Simulation summary

crystal; symmetry; system; theory; result
Ba3ZrTi2O9; P4mm; at 10 GPa; PBEsol; "length of lattice vector a 3.989 Å; c-axis length 11.88 Å; density 6.528 g cm⁻³; avg. NN distance rNN 2.123 Å; shortest O–X distance (X in the first shell) 1.908 Å; longest center-to-vertex distance in the O coordination polyhedron 2.097 Å"
TaNb2N3; Cm; -; PBE; bulk modulus K 320 GPa